Calculated properties

Crystal & System & Functional & Remark & Stretched Ru-N bond length in the TS geometry (bond breaking) [Å] & Imaginary frequency of the transition state (magnitude, rigid slab) [cm-1] & net QTAIM charge on the adsorbate in the transition state [e] & E_ZPE(TS) − E_ZPE(IS) [eV] \\
\hline
reaction Ru(CH3NC(CH3)NCH2)(Me-amd)(CO)2* → Ru(Me-amd)(CO)2* + CH3NC(CH3)NCH2* on Al/Ru-terminated RuAl(110) & Me-amd: N,N'-dimethylacetamidinate & rev-vdW-DF2 & the barrier may be far too high, as the path may not begin at the reactant's lowest pose & 3.28 & 60 & -2.04 & 0.03 \\